Simulation summary

trigonal Ce2CN2O2 (P-3m1, #164); DFT (PBEsol); volume: 15.3 Å³/atom
trigonal PdAuAgSn2 (P3m1, #156); DFT (PBEsol); heat of formation: -0.18 eV per atom
orthorhombic ScHfAu4Si2 (Amm2, #38); r2SCAN meta-GGA; heat of formation: -0.49 eV per atom
rhombohedral SrMg2As2O8 (R-3, #148); SevenNet-0 (machine-learned potential); heat of formation: -2.13 eV per atom
tetragonal Mg2Sc2Cu (I4/mmm, #139); PET-OMat-S (machine-learned potential); bulk modulus K: 51 GPa
trigonal SrNb2O6 (P-31m, #162); vdW-DF3-opt1 (remark: doubtful); m_e*: 1.56 m₀
wurtzite HgS (P63mc, #186); vdW-DF-cx; heat of formation: -0.35 eV per atom [experimental value: HgS (P3121): formation enthalpy = -58.16 kJ/mol (298 K, red form)]
triclinic HgGe2O5 (P-1, #2); r2SCAN+rVV10 (remark: doubtful: it includes the strain energy of another functional's geometry); heat of formation: -1.50 eV per atom
tetragonal Cr8Co (I4/mmm, #139), biaxially strained by +1.5% in the (001) plane; r2SCAN meta-GGA (remark: doubtful); volume: 11.5 Å³/atom
orthorhombic Sr2AuIn (Amm2, #38); HSE06 hybrid DFT; theoretical bandgap: 0.00 eV
Mn2NiGa3 (P4/mmm); PBEsol+DMFT; theoretical bandgap: 0.00 eV
ZnTiF6 (Fm-3m); HSE06 hybrid DFT; volume: 14.8 Å³/atom
orthorhombic PtCuF4 (Immm, #71), uniaxial [100] strain of -1.5%; HSE06 hybrid DFT (remark: doubtful: the k-mesh, or the interpolation on it, may be too coarse); largest atomic spin magnetic moment: 0.710 μ_B
rhombohedral La2GeBr2 (R-3m, #166); PET-OMAD-S+D3(BJ) (machine-learned potential); VRH shear modulus G: 9.87 GPa; VRH-averaged elastic modulus E: 27.12 GPa; C11: 52.74 GPa; C12: 22.80 GPa; C13: 29.15 GPa; C33: 54.77 GPa
rhombohedral B5AlN4P2 (R3, #146), biaxially strained by -0.5% in the (0001) plane; AM05; m_e*: 0.71 m₀
orthorhombic InBiO4 (Cmcm, #63), keeping the InVO4 lattice; mBEEF; theoretical bandgap: 0.53 eV
Mg2AgAl (P63/mmc); EAM (force field); volume: 21.0 Å³/atom
hexagonal Zr2CoAs2 (P63/mmc, #194); optB88-vdW; theoretical bandgap: 0.00 eV
B20 MnSi, uniaxial [001] strain of +0.5%; DFT (PBEsol); mass density: 6.102 g/cc; ⟨d_NN⟩: 2.269 Å; shortest bond length from Mn to its first coordination sphere: 2.269 Å; longest Mn bond length in the first coordination shell: 2.760 Å; ⟨ε_⊥⟩: -0.113 % [experimental value: unstrained MnSi (P213): density = 5.9 g/cm³ (given as specific gravity)]
tetragonal HfTi5Ga4 (P4/m, #83); PET-OMat-S (machine-learned potential); frequency of the lowest Γ-point optical mode (negative values denote imaginary frequencies): 85.57 1/cm
hexagonal Ni3In2Bi (P6/mmm, #191), P6/mmm chemical order, 33% hetero-pairs; r2SCAN meta-GGA; mass density: 9.468 g/cc; ⟨d_NN⟩: 2.655 Å; a: 5.325 Å; c lattice constant: 8.780 Å
triclinic SnPbCd2Br4I4 (P-1, #2); MGGAC; theoretical minimum vertical band gap: 3.127 eV
orthorhombic Zr2Cr2CN3 (Imm2, #44), keeping the Zr2Mo2CN3 lattice; PBEsol+DMFT; largest persistent d-electron local moment in the paramagnet: 0.806 μ_B; instantaneous d-shell moment (maximum over sites): 2.049 μ_B; quasi-particle mass in units of the bare band mass: 1.909
monoclinic PbVO3 (P21/m, #11); r2SCAN meta-GGA; VRH shear modulus G: 35.89 GPa; VRH-averaged elastic modulus E: 87.69 GPa; largest atomic spin magnetic moment: 0.794 μ_B; Poisson's ratio (Hill): 0.222; polycrystalline P-wave velocity: 3.827 km s⁻¹; polycrystalline transverse sound velocity: 2.288 km s⁻¹
rock salt CoO, (110) plane strained biaxially by +1.6%, remaining dimensions unchanged; HSE06 hybrid DFT (remark: not the ground state); net magnetic moment μ: 1.50 μB/atom
monoclinic C2H8CdI2N4Te2 (P21/c, #14); DFT (PBEsol) (remark: doubtful: it includes the strain energy of another functional's geometry); heat of formation: -0.28 eV per atom
cubic Ba2CdSeO6 (Fm-3m, #225); HSE06 hybrid DFT (remark: doubtful: it includes the strain energy of another functional's geometry); heat of formation: -1.77 eV per atom
tetragonal BaCu2AlS4 (I-42m, #121); r2SCAN meta-GGA; density of states within about 0.2 eV of the Fermi energy: 0.482 states/eV per atom
monoclinic C22H14N2 (P21/c, #14), external pressure of 1 GPa; HSE06+D3(BJ); theoretical bandgap: 2.78 eV
rhombohedral CdSiF6 (R-3, #148); DFT (PBEsol) (remark: doubtful); reciprocal of the direction-averaged inverse hole effective mass: 2.667 m₀
monoclinic C2H4P4 (Cc, #9); PBEsol+D3 (remark: doubtful: it includes the strain energy of another functional's geometry); heat of formation: 0.16 eV per atom
monoclinic HfZr3Ni2Ge2Si2 (Cm, #8), biaxially strained by -1.5% in the (010) plane; r2SCAN meta-GGA; longest Hf bond length in the first coordination shell: 2.967 Å; perpendicular strain ε_⊥ along the (010) normal: 1.402 %